Simulation summary

HfPdZn4 (space group P4/mmm), neutral Pd-on-Zn antisite (13-fold site), 24-atom cell by HSE06 → density of states within about 0.4 eV of the Fermi level 0.394 states/eV per atom
In₄GaAsSb₄ (space group Imm2, #44) by PBEsol → calculated band gap 0.00 eV